Simulation summary

| Compound | System | Functional | Remark | Largest interstitial hole radius at 21% strain, measured to the nearest atom centre [Å] | Largest lateral slip between neighbouring atoms (at 21% strain) [Å] |
|---|---|---|---|---|---|
| fcc Cu bicrystal with substitutional Te at its Σ5 (210)[001] symmetric tilt boundary | uniaxial tensile strain along the GB normal at 0 K with fixed transverse dimensions, one tellurium atom per 0.14 nm² of GB, bicrystal of 30 sites, 3.6 Å wide at its narrowest, 12 Å between GBs, strain measured from the undoped bicrystal's length | DFT (r2SCAN) | not fully relaxed | 2.7 | 4.2 |